DFT results

gaseous Hf(CF3)(OMe)3⁻, doublet, anion of: trimethoxo(trifluoromethyl)hafnium / ωB97X-D3(BJ) (remark: the ion is at best metastable) / Hirshfeld charge q(Hf): 0.51 e / Hirshfeld (stockholder) charge of the trifluoromethyl moiety: -0.48 e / Hirshfeld fragment charge of each methoxido ligand: -0.34 e / Hirshfeld Nα − Nβ for the Hf atom: 0.84 / spin population on CF₃ (Hirshfeld): 0.06 / Hirshfeld spin population on each methoxy ligand: 0.03
pseudomorphic Ta film on the bare TiN(100) surface / r2SCAN+rVV10 / in-plane biaxial strain relative to the film's own bulk bcc (100) (positive = tensile): -9.3 % / biaxial misfit strain relative to fcc (100) at equal atomic volume (tensile positive): 1.8 %
gas-phase protolysis Ni(CH2CHCH2)Cp + CH3OH → Ni(CH2CHCH2)(CH3O) + CpH / ωB97M-V//ωB97X-D3(BJ) (remark: this method missed its lab check on activation energies; the saddle lies below the separated products) / singlet TS enthalpy relative to isolated reactants (T = 298 K): 83.6 kJ/mol
threefold-coordinated Si atom with one dangling bond and three Si neighbours, near the interface between HfO2 and Si(001), 0.7 Å into the Si from interface 2, the lower (001) face of Si against HfO2, Fermi level at the VBM of Si, against H2 molecules / HSE (remark: one site in one model; not checked against measurements) / formation energy relative to the H-passivated site (q = +1): 1.26 eV / formation energy relative to the H-passivated site (q = 0): 1.16 eV / formation energy relative to the H-passivated site (q = -1): 1.21 eV
clean (110) facet of W, reaction Zr(NMe2)4 → C8H23N4Zr* + H* (by C-H scission; Zr(NMe2)4 = tetrakis(dimethylamido)zirconium) at a full inhibitor layer of bis(dimethylamino)dimethylsilane (bound by SiMe2(NMe2)2 → SiC4H12N* + C2H6N*; 1.3 per nm²), 1.48 nm² cell, gas at 10 Pa / transition-state theory on optB88-vdW//r2SCAN+rVV10 (remark: not checked against measurements; other bonds change too; with estimated vibrations) / common logarithm of the rate coefficient for the reverse process (per second) at 250 °C: 3.8
reactant complex of the gas-phase addition Ta((CH3)3CN)(N(CH3)2)3 + N2H4 → Ta((CH3)3CNH)(N(CH3)2)3(NH2NH), singlet / PW6B95-D3(BJ)//ωB97X-D3(BJ) (remark: not checked against measurements) / enthalpy minus the summed enthalpies of the isolated reactants, all at 298 K: -36.1 kJ/mol
hydroxylated (111)-oriented MgO slab with 13.1 bridged OH groups per nm², surface O atom (bonded to 3 Mg, and to Mg of the adsorbate; 0.1 Å above the adsorbate-free surface's top heavy atom; one of 2 alike) beside the adsorbed product of the step O-H* + O-Mg(C5H5)* → (O)2Mg* + CpH (earlier: MgCp2 binds at O-H and loses Cp as CpH), coverage 1.09 per nm² / r2SCAN ΔSCF on r2SCAN+rVV10 geometries (remark: its lab check passed, but had no case like this; the product may have lower forms) / O 1s BE (vs. E_vac of the adsorbate-free surface, one-point calibration to experiment): 531.66 eV / oxygen 1s core-electron binding energy shift (ΔCEBE) from the same level in the substrate: -0.57 eV / initial-state O 1s chemical shift referenced to the substrate signal: -0.53 eV / final-state term of ΔEB(O 1s) relative to the substrate peak: -0.04 eV
rutile-structured TiO2 with 2 gallium substituted for titanium and 1 missing oxygen atom per 8 formula units, lowest arrangement found, (101) film clamped to the lattice of SnO2, space group P1, the ideal rutile cell's axes / GGA-PBEsol (remark: the same calculation in r2SCAN+rVV10 missed its lab check; for one orientation of the dopants; the cell is polar, so this may be a frozen ferroelectric's response; r2SCAN+rVV10 missed a lab check of how strain shifts anatase's soft mode; undoped rutile TiO2 comes out much too soft) / soft TO mode frequency for E ∥ a: 88 1/cm / soft-mode frequency along the b axis: 104 1/cm / soft-mode frequency (E ∥ c): 85 1/cm / fraction of the a-axis ionic permittivity due to the soft mode: 0.30 / b-axis soft-mode contribution normalized to the b-axis ionic dielectric constant: 0.14 / fractional soft-mode contribution to ε_ion along c: 0.18
alpha-Si3N4 in P31c, phosphorus on the nitrogen site, on the 6c site with 3 Si neighbours at a mean 1.73 Å, in the growth that favours it most, with chemical potentials relative to the elements of -0.11 eV for P and -2.04 eV for N / r2SCAN with HSE06 band edges (remark: not converged with the cell's size; not checked against measurements) / E_f(q = +2, EF = E_VBM): 1.42 eV / E_f(q = +1, EF = E_VBM): 1.88 eV / E_f(q = 0, EF = E_VBM): 3.03 eV / E_f(q = -1, EF = E_VBM): 8.40 eV / E_f(q = -2, EF = E_VBM): 13.22 eV / formation energy (EF = Eg/2): 3.03 eV
one Ta atom on a perfect, vacancy-free 1H-WS2 ML sheet (freestanding), where it lands / r2SCAN+rVV10 / electrons lost by Ta according to Bader charge analysis: 0.92 e / Hirshfeld magnetic moment of Ta: 2.83 Bohr magnetons / net magnetic moment (spin): 5 Bohr magnetons / nearest-neighbor Ta–S distance: 2.39 Å / nearest-neighbor Ta–W distance: 3.06 Å
diamond-cubic Ge, substitutional bismuth atom, in the growth that favours it most, with chemical potentials relative to the elements of 0 eV for Bi and 0 eV for Ge / r2SCAN with HSE06 band edges + a hydrogenic model with r2SCAN's band mass (remark: an unsure finite-size correction; not checked against measurements) / E_f(q = 0, EF = E_VBM): 1.65 eV
Cu(100), with half a layer of Cl in fourfold hollows (c(2×2)), surface Cu atom (bonded to 2 Cl and 8 Cu; 1.7 Å below the surface's top heavy atom; one of 16 alike) / r2SCAN+rVV10 / interatomic distance between bonded Cu and Cl atoms: 2.43 Å / Cu-Cu bond distance: 2.52 Å
gaseous RuI2(CO)3, name: tricarbonyldiiodoruthenium / r2SCAN-D4//ωB97X-D3(BJ) (remark: not checked against measurements; probably a little low, as the bonds to iodine come out too short) / E(neutral) − E(anion) with both at the neutral equilibrium geometry: 2.53 eV / vertical electron detachment energy of the anion: 3.07 eV
reaction Ir(acac)(CO)2* + O* → Ir(acac)(CO)* + CO2* on Ir(111) precovered with 5.0 O per nm², 1.61 nm² cell, acac: acetylacetonate / r2SCAN+rVV10//rev-vdW-DF2 (remark: the same calculation in rev-vdW-DF2 missed its lab check on clean surfaces' barriers; the barrier may be too high, as the path starts above the reactants' lowest state; the barrier may be too low, as DFT didn't follow the whole path; DFT didn't follow the whole path) / barrier height from the separately adsorbed reactants: 1.80 eV
interstitial O near the a-HfO2/a-InGaZnO4 interface, 1.4 Å into the amorphous InGaZnO4 from interface 1, bonded to 1 O at charge +2, bonded to 1 Ga + 3 Zn at charge -2 / r²SCAN (remark: one site in one model; a metastable level in HSE06; the glass itself may hold the carrier; the defect moves or rebonds away from this site; the same calculation in HSE06 missed its lab check) / +1/0 trap level above the valence band edge of amorphous InGaZnO4: 0.05 eV
breakdown of CH3CC already adsorbed on ruthenium (10-11) into CH3C* and adsorbed C / harmonic transition-state theory on RPBE//rev-vdW-DF2 / lg(k_fwd/s⁻¹) at 200 °C: 6.7 / lg(k_fwd/s⁻¹) at 300 °C: 7.8 / lg(k_fwd/s⁻¹) at 400 °C: 8.7 / base-10 logarithm of the per-site reverse rate constant in s⁻¹ at 300 °C and unit coverages: 1.0